Simulation summary

PBEsol run on sodium copper silver chloride (NaCu₂Ag₃Cl₆) [C2] (remark: doubtful) finished: relative permittivity ε_r (electronic contribution, averaged over directions) = 4.439, orientationally averaged refractive index in the long-wavelength limit = 2.107
PBEsol run on potassium iridium selenide (KIrSe₂) [P3̄m1] (remark: doubtful) finished: relative permittivity ε_r (electronic contribution, averaged over directions) = 10.41, orientationally averaged refractive index in the long-wavelength limit = 3.227
PBEsol run on lithium silver indium chloride (LiAg₃In₂Cl₆) [C2] finished: relative permittivity ε_r (electronic contribution, averaged over directions) = 4.951, orientationally averaged refractive index in the long-wavelength limit = 2.225
PBEsol run on niobium vanadium molybdenum oxide (NbVMoO₈) [Cm] finished: relative permittivity ε_r (electronic contribution, averaged over directions) = 6.138, orientationally averaged refractive index in the long-wavelength limit = 2.477
r²SCAN run on yttrium lutetium tungsten oxide (Y₄Lu₂WO₁₂) [P1̄] finished: relative permittivity ε_r (electronic contribution, averaged over directions) = 4.264, orientationally averaged refractive index in the long-wavelength limit = 2.065
r²SCAN run on RbLi2InBr5Cl [P1] finished: relative permittivity ε_r (electronic contribution, averaged over directions) = 2.784, orientationally averaged refractive index in the long-wavelength limit = 1.669
r²SCAN run on Ag4Cl3Br [I-42m], +0.75% uniaxial strain along [001] finished: relative permittivity ε_r (electronic contribution, averaged over directions) = 3.638, orientationally averaged refractive index in the long-wavelength limit = 1.907
N12 run on LaY2Cu3O6 [C2/m] finished: relative permittivity ε_r (electronic contribution, averaged over directions) = 4.599, orientationally averaged refractive index in the long-wavelength limit = 2.145
PBEsol run on RbKCl₂F₂ [Cmcm] finished: relative permittivity ε_r (electronic contribution, averaged over directions) = 2.655, orientationally averaged refractive index in the long-wavelength limit = 1.629
r²SCAN run on SnAu₂GeBr₆ [R3̄] (remark: doubtful: the cell's symmetry or starting geometry may have kept it from a lower structure) finished: relative permittivity ε_r (electronic contribution, averaged over directions) = 6.510
HLE16 run on In₂Ge₂O₇ [C2/m], at 12 GPa finished: relative permittivity ε_r (electronic contribution, averaged over directions) = 3.129, orientationally averaged refractive index in the long-wavelength limit = 1.769
r²SCAN run on Rb₂Cs₄OTe₂ [C2/m] finished: relative permittivity ε_r (electronic contribution, averaged over directions) = 3.927, orientationally averaged refractive index in the long-wavelength limit = 1.982
r²SCAN run on barium scandium oxide (Ba₃Sc₄O₉) [R3̄], +4.5% biaxial strain in the (11-20) plane, other dimensions held finished: relative permittivity ε_r (electronic contribution, averaged over directions) = 4.263, orientationally averaged refractive index in the long-wavelength limit = 2.065
N12 run on TlSeO₃F [P2₁/m] finished: relative permittivity ε_r (electronic contribution, averaged over directions) = 3.948, orientationally averaged refractive index in the long-wavelength limit = 1.987
r2SCAN+D3(BJ)-ATM run on Pt₂Cs₄S₂TeSe [Cm], at 8 GPa finished: relative permittivity ε_r (electronic contribution, averaged over directions) = 6.392, orientationally averaged refractive index in the long-wavelength limit = 2.528
PBEsol run on potassium silver antimonide (K₂AgSb) [Cmcm] finished: relative permittivity ε_r (electronic contribution, averaged over directions) = 7.569, orientationally averaged refractive index in the long-wavelength limit = 2.751
PBEsol run on Li3Ti3Ir3Sn2Si [Imm2] (remark: doubtful) finished: relative permittivity ε_r (electronic contribution, averaged over directions) = 19.41, orientationally averaged refractive index in the long-wavelength limit = 4.405
r2SCAN+D3(BJ) run on Ag₄TeSe [P4mm] finished: relative permittivity ε_r (electronic contribution, averaged over directions) = 9.849, orientationally averaged refractive index in the long-wavelength limit = 3.138
PBEsol run on PbMgSnS3 [Imm2] (remark: doubtful) finished: relative permittivity ε_r (electronic contribution, averaged over directions) = 14.02, orientationally averaged refractive index in the long-wavelength limit = 3.745
LDA run on palladium lead fluoride (PdPbF₆) [R3̄m] finished: relative permittivity ε_r (electronic contribution, averaged over directions) = 3.931, orientationally averaged refractive index in the long-wavelength limit = 1.983
r²SCAN run on Ac₄N₂TeSeI₂ [Cm] finished: relative permittivity ε_r (electronic contribution, averaged over directions) = 5.599, orientationally averaged refractive index in the long-wavelength limit = 2.366
PBEsol run on tantalum bismuth oxide (TaBiO₅) [C2/c], on the lattice of VBiO5 (remark: doubtful) finished: relative permittivity ε_r (electronic contribution, averaged over directions) = 4.460, orientationally averaged refractive index in the long-wavelength limit = 2.112
r²SCAN run on Cd₃ZnMg₂Se₂Te₄ [C2] finished: relative permittivity ε_r (electronic contribution, averaged over directions) = 6.338, orientationally averaged refractive index in the long-wavelength limit = 2.518
PBEsol run on cesium silver oxide (Cs₃AgO) [P6₃/mmc] finished: relative permittivity ε_r (electronic contribution, averaged over directions) = 5.391, orientationally averaged refractive index in the long-wavelength limit = 2.322
PBEsol run on magnesium mercury zinc sulfide (Mg₂HgZn₃S₆) [P3m1] (remark: doubtful) finished: relative permittivity ε_r (electronic contribution, averaged over directions) = 5.972, orientationally averaged refractive index in the long-wavelength limit = 2.444
LDA run on MgCd3SeS3 [R3m] finished: relative permittivity ε_r (electronic contribution, averaged over directions) = 6.048, orientationally averaged refractive index in the long-wavelength limit = 2.459
r2SCAN+D3(BJ)-ATM run on cadmium zinc sulfide (CdZn₃S₄) [R3m] finished: relative permittivity ε_r (electronic contribution, averaged over directions) = 5.454, orientationally averaged refractive index in the long-wavelength limit = 2.336, birefringence n_∥ − n_⊥ relative to the optic axis = 0.041
r²SCAN run on indium bismuth tantalum oxide (InBi₃Ta₄O₁₆) [P1] finished: relative permittivity ε_r (electronic contribution, averaged over directions) = 5.465, orientationally averaged refractive index in the long-wavelength limit = 2.338
AK13 run on CsHO [Cmc21], +3% biaxial strain in the (001) plane finished: relative permittivity ε_r (electronic contribution, averaged over directions) = 2.457, orientationally averaged refractive index in the long-wavelength limit = 1.567
PBEsol run on HgNa₂Cl₂Br₂ [C2] finished: relative permittivity ε_r (electronic contribution, averaged over directions) = 3.427, orientationally averaged refractive index in the long-wavelength limit = 1.851
PBEsol run on LaLuCu2O2Se2 [P4mm], -2% biaxial strain in the (100) plane (remark: doubtful) finished: relative permittivity ε_r (electronic contribution, averaged over directions) = 8.667, orientationally averaged refractive index in the long-wavelength limit = 2.944
LDA run on zinc platinum oxide (Zn₂PtO₄) [Cmmm] (remark: doubtful) finished: relative permittivity ε_r (electronic contribution, averaged over directions) = 5.453, orientationally averaged refractive index in the long-wavelength limit = 2.335